{"formula": "orthorhombic Cd2HgTe3(010) surface", "sg": "Pmn21", "case": "13.8 Å thick", "xc": "hybrid DFT (HSE06)", "ionization potential (IP) [eV]": 5.68}
{"formula": "Li3AgPb4Te4F4", "sg": "I-42m", "xc": "DFT (PBEsol)", "enthalpy of mixing ΔH_mix from the P4/nmm end members AgPbTeF and LiPbTeF [meV per atom]": -4.846}
{"formula": "Ti2SnPtS8", "sg": "P3m1", "case": "neutral Ti vacancy (site 1 of 2), 36-atom cell", "xc": "r2SCAN+rVV10", "remark": "doubtful: the moment doesn't fit the electron count, so bands are partly filled on this k-mesh", "total spin moment m_s of the cell [μB]": 2.258, "largest local spin magnetic moment μ_spin [μB]": 0.272}
{"formula": "Ti2GaC", "sg": "R3m", "case": "B substituting for C, 1 in 7", "xc": "hybrid DFT (HSE06)", "substitutional energy [eV]": 1.45}
{"formula": "triclinic BaCdP2O7", "sg": "P-1", "xc": "B3LYP", "calculated width of the largest electronic gap close to E_F [eV]": 5.907, "calculated gap between the highest occupied and lowest unoccupied levels [eV]": 5.907}
{"formula": "tetragonal TiVO4(110) surface", "sg": "I41md", "case": "11.4 Å thick", "xc": "DFT-LDA", "net magnetic moment μ [μ_B/atom]": 0.17}
{"formula": "rhombohedral Ge4SSeTe2", "sg": "R3m", "xc": "hybrid DFT (HSE06)", "calculated width of the largest electronic gap close to E_F [eV]": 0.550, "calculated gap between the highest occupied and lowest unoccupied levels [eV]": 0.550}
{"formula": "wolframite-type NiMoO4", "case": "substitutional Au impurity at the Ni site (Au_Ni), site fraction 1/4", "xc": "WC", "remark": "not the ground state; doubtful: the moment doesn't fit the electron count, so bands are partly filled on this k-mesh", "calculated gap between the highest occupied and lowest unoccupied levels [eV]": 0.000}
{"formula": "hexagonal NbAu2", "sg": "P6/mmm", "case": "substitutional Ni impurity at the Nb site (Ni_Nb), site fraction 1/9", "xc": "hybrid DFT (HSE06)", "average DOS within approximately ±0.4 eV of the Fermi level [states/eV per atom]": 0.310}
{"formula": "tetragonal RbAlO2(110) surface", "sg": "I-42d", "case": "11.9 Å thick", "xc": "hybrid DFT (HSE06)", "calculated lowest direct bandgap [eV]": 4.359}
{"formula": "rhombohedral KRhF6(11-20) surface", "sg": "R-3", "case": "7.5 Å thick", "xc": "DFT (r2SCAN)", "CBM depth below vacuum [eV]": 7.91}
{"formula": "orthorhombic MnF2", "sg": "Pbcn", "xc": "hybrid DFT (HSE06)", "calculated width of the largest electronic gap close to E_F [eV]": 4.865, "calculated gap between the highest occupied and lowest unoccupied levels [eV]": 4.865, "largest local spin magnetic moment μ_spin [μB]": 4.444, "expt.": "MnF2 (rutile, P42/mnm): band gap 9.0 eV, ordered moment 5 μB (for Mn)"}
{"formula": "hexagonal ordered GaTe0.5Se0.5", "sg": "P-6m2", "case": "neutral vacant Te site (Vac_Te), 32-atom cell, μ_i = μ_i(pure element)", "xc": "rev-vdW-DF2", "ΔE_f [eV]": 2.14}
{"formula": "tetragonal K2MnI5", "sg": "I4mm", "xc": "hybrid DFT (HSE06)", "calculated width of the largest electronic gap close to E_F [eV]": 2.224, "calculated gap between the highest occupied and lowest unoccupied levels [eV]": 0.656, "largest local spin magnetic moment μ_spin [μB]": 4.190}
{"formula": "Ag2AuVS4", "sg": "I-42m", "case": "(100) surface, 13.8 Å film", "xc": "HSEsol+SOC", "calculated band gap [eV]": 0.64}
{"formula": "CaHfO3", "sg": "R-3", "xc": "DFT (PBEsol)", "formation energy per atom [eV/atom]": -3.40, "expt.": "CaHfO3 (Pnma): formation enthalpy -433 kcal/mol (298 K)"}
{"formula": "rhombohedral CsBrF6(11-20) surface", "sg": "R-3m", "case": "8.6 Å thick", "xc": "PBEsol+D3", "ionization potential (IP) [eV]": 7.76}
{"formula": "monoclinic Cs5H4Br(010) surface", "sg": "C2/m", "case": "9.1 Å thick", "xc": "HSEsol", "CBM depth below vacuum [eV]": 0.72}
{"formula": "rhombohedral BaPd2Ge", "sg": "R-3m", "xc": "DFT (r2SCAN)", "formation energy per atom [eV/atom]": -0.69}
{"formula": "Sr2Cu4GaSn3", "sg": "P-4m2", "xc": "TM", "average DOS within approximately ±0.4 eV of the Fermi level [states/eV per atom]": 0.431}
{"formula": "CoPtAl2", "sg": "P4/mmm", "xc": "RPA@PBEsol", "remark": "doubtful: it includes the strain energy of another functional's geometry", "enthalpy of mixing ΔH_mix from the Pm-3m end members CoAl and PtAl [meV per atom]": -4.033}
{"formula": "Pd2Si", "sg": "P4/nmm", "case": "(100) surface, 7.4 Å film", "xc": "DFT (r2SCAN)", "mean nearest-neighbor separation [Å]": 2.363, "film thickness (nucleus to nucleus) [Å]": 5.899, "minimum interatomic distance [Å]": 2.324}
{"formula": "orthorhombic Sr2PtH6", "sg": "Cmce", "xc": "N12-SX", "calculated band gap [eV]": 2.21}
{"formula": "rhombohedral GeSi6C(11-20) surface", "sg": "R3m", "case": "3.7 Å thick", "xc": "r2SCAN+SOC", "surface formation energy [J m-2]": 0.98}
{"formula": "hexagonal Hf6HgBiPb", "sg": "P-6", "xc": "DFT (r2SCAN)", "atomic volume [Å3/atom]": 22.5}
{"formula": "orthorhombic Co4Hf2Si3Ge", "sg": "Amm2", "xc": "HISS+SOC", "calculated band gap [eV]": 0.00}
{"formula": "orthorhombic Nb2WVS8", "sg": "Pmm2", "case": "neutral vanadium-on-Nb antisite (site 2 of 2), 24-atom simulation cell", "xc": "HLE17", "spin polarization near the Fermi level [%]": -45.68, "largest local spin magnetic moment μ_spin [μB]": 1.877}
{"formula": "orthorhombic Sr3CaFe4O12", "sg": "Amm2", "xc": "HSE12", "average DOS within approximately ±0.4 eV of the Fermi level [states/eV per atom]": 0.066, "spin polarization near the Fermi level [%]": 99.93, "largest local spin magnetic moment μ_spin [μB]": 3.724}
{"formula": "tetragonal CaMg4Pd2(001) surface", "sg": "P42/mnm", "case": "4.4 Å thick", "xc": "hybrid DFT (HSE06)", "remark": "doubtful: it includes the strain energy of another functional's geometry", "surface formation energy [J m-2]": 0.87}
{"formula": "triclinic Na3LiWO5(010) surface", "sg": "P-1", "case": "11.4 Å thick", "xc": "GAM", "remark": "doubtful: it includes the strain energy of another functional's geometry", "surface formation energy [J m-2]": 0.73}
{"formula": "LaYRuPd", "sg": "F-43m", "case": "(110) surface, 7.4 Å film", "xc": "DFT (PBEsol)", "surface formation energy [J m-2]": 1.17}
{"formula": "tetragonal Ir3Zn(100) surface", "sg": "I4/mmm", "case": "7.6 Å thick", "xc": "DFT (r2SCAN)", "work function [eV]": 5.25}